First-principles data

| Compound | Symmetry | Case | Functional | Remark | Result |
|---|---|---|---|---|---|
| CsNaK4I6 | C2/m | - | DFT (PBEsol) | - | total (electronic + ionic) dielectric constant 6.7 |
| Ni₃W | P6₃/mmc, hexagonal | - | r2SCAN meta-GGA | - | resistivity ρ at 300 K 39.9 μΩ-cm |
| HgCu₂GeS₂Te₂ | Fmm2, orthorhombic | (010) biaxial strain, ε = +0.8% | PET-OMat-S (machine-learned potential) | - | V/N 25.1 Å³/atom |
| GeSb2S4 | R-3m | - | optB86b-vdW | doubtful: it includes the strain energy of another functional's geometry | enthalpy of formation -0.38 eV per atom |
| SnMgK₂Se₄ | I4̄, tetragonal | - | DFT-LDA | - | V/N 29.2 Å³/atom |
| TlInK₂I₆ | R3, rhombohedral | - | DFT (PBEsol) | without LO-TO splitting | maximum zone-center phonon frequency (no LO-TO splitting) 126 1/cm |
| Mg3BN3 | P4/mmm | at 5 GPa | DFT-LDA | without LO-TO splitting | maximum zone-center phonon frequency (no LO-TO splitting) 1795 1/cm |
| Au3AlGa2O6 | C2/m | on the lattice of Ag3AlGa2O6 | HSE06 hybrid DFT | - | theoretical band gap Eg 1.27 eV |
| MgBeO2 | Cm | - | MS0 | - | mh* (harmonic average over directions) 1.198 m_e; E_mix (ref. BeO and MgO, both P63mc) 158.2 meV per atom |
| ZrAl2Si2 | P-3m1 | - | vdW-DF-cx | - | density of states within about 0.2 eV of the Fermi energy 0.270 states/eV per atom |
| SnInSb | F4̄3m, cubic | cell parameters taken from AgSnSb | HISS+SOC | without LO-TO splitting | maximum zone-center phonon frequency (no LO-TO splitting) 142 1/cm |
| NbSiC | P4/nmm, tetragonal | - | DFT (PBEsol) | - | enthalpy of formation -0.16 eV per atom |
| In₇As₆Sb | R3m, rhombohedral | - | PET-OMAD-S+D3(BJ) (machine-learned potential) | - | enthalpy of formation -0.10 eV per atom |
| GaPt₂CaGe | I4mm, tetragonal | - | r2SCAN meta-GGA | - | density of states within about 0.2 eV of the Fermi energy 0.525 states/eV per atom; ħω_p (directional average) 4.867 eV; ħω_p,ab 5.002 eV; c-axis Drude plasma frequency 4.584 eV; product of resistivity and electron mean free path, averaged over directions 12.30 10⁻¹⁶ Ω m²; ρ0λ within the basal plane 10.64 10⁻¹⁶ Ω m² |
| τ-MnAl | P4/mmm | -1.6% biaxial strain in the (110) plane | SevenNet-l3i5 (machine-learned potential) | without LO-TO splitting | maximum zone-center phonon frequency (no LO-TO splitting) 323 1/cm |
| Pt₅Si | P1̄, triclinic | - | r2SCAN meta-GGA | - | V/N 15.2 Å³/atom |